First-principles data

- CaPo [Fm-3m]: DFT-HSE06 volume per atom 34.9 Å^3/atom
- Mn3FeBC3 [Pm]: r2SCAN+rVV10 volume per atom 8.7 Å^3/atom
- CuAgCl8 [C2]: vdW-DF-cx volume per atom 28.2 Å^3/atom
- As4O2SeS3 [Cm]: SevenNet-0+D3(BJ) (machine-learned potential) volume per atom 19.6 Å^3/atom